Q: What does r2SCAN+rVV10 give for the reaction AsH2C(CH3)3(g) + CH3* → AsHC(CH3)3* + CH4(g) (exchange with a surface group; the molecule's H atom bonds to the surface group's C atom, and the rest of the molecule stays on the surface) at a surface Al atom on otherwise adsorbate-free AlSb(110) surface (co-adsorbed H on an adjacent Sb, slab supercell with 1.61 nm² surface area per side)?
A: The Bader charge of the reacting Al atom at the transition state is 1.96 e, the Bader charge of the reacting C atom at the transition state is -0.67 e, the Bader charge of the reacting As atom at the transition state is -0.03 e and the Bader charge of the reacting H atom at the transition state is 0.17 e.